First-principles data

According to harmonic transition-state theory on RPBE//rev-vdW-DF2, the surface reaction CH<sub>3</sub>CH<sub>2</sub>CH<sub>3</sub>* → CH<sub>3</sub>CHCH<sub>3</sub>* + H* over η2-CuAl(001) (Al/Cu termination, b < c < a setting) (remark: the reactant is unbound in this method, so this means little) has a log10 of the forward rate constant in s⁻¹ (200 °C) of -3.2, a log10 of the forward rate constant in s⁻¹ (300 °C) of -0.6 and a log10 of the forward rate constant in s⁻¹ (400 °C) of 1.2.
At the harmonic transition-state theory on RPBE//rev-vdW-DF2 level, the reaction Ir(MeCp)(chd)* + O* → Ir(cyclo[CH2CHCHCHCHCH])(MeCp)* + OH* on Ir(100) (chd: 1,3-cyclohexadiene) (remark: an adsorbate's ring lies on the surface, and has nearly left its metal; DFT didn't follow the whole path) shows a log10 of the forward rate constant in s⁻¹ (200 °C, per site at unit coverages) of 2.3, a log10 of the forward rate constant in s⁻¹ (300 °C, per site at unit coverages) of 4.0 and a log10 of the forward rate constant in s⁻¹ (400 °C, per site at unit coverages) of 5.3.
According to harmonic transition-state theory on optB88-vdW//rev-vdW-DF2, MoO<sub>2</sub>Cl<sub>2</sub>* → MoO<sub>2</sub>Cl* + Cl* on Mo(321) precovered with 5.4 Al/nm² (in-plane cell area 1.11 nm²) (remark: the same calculation in rev-vdW-DF2 missed its lab check on clean surfaces' barriers; it may split as it lands; may be too fast, as any rise to the separated fragments isn't counted) has a log10 of the forward rate constant in s⁻¹ (200 °C) of 7.5, a log10 of the forward rate constant in s⁻¹ (300 °C) of 8.5 and a log10 of the forward rate constant in s⁻¹ (400 °C) of 9.2.
According to harmonic transition-state theory on rev-vdW-DF2, the reaction HfCp2* → Hf(cyclo[CCHCHCHCH])(Cp)* + H* on Si-terminated HfSi(210) (axes b < c < a) (remark: this method missed its lab check on barriers) has a log10 of the forward rate constant in s⁻¹ (200 °C) of 9.5, a log10 of the forward rate constant in s⁻¹ (300 °C) of 10.1, a log10 of the forward rate constant in s⁻¹ (400 °C) of 10.5 and a log10 of the backward rate constant in s⁻¹ (300 °C, per site at unit coverages) of 4.3.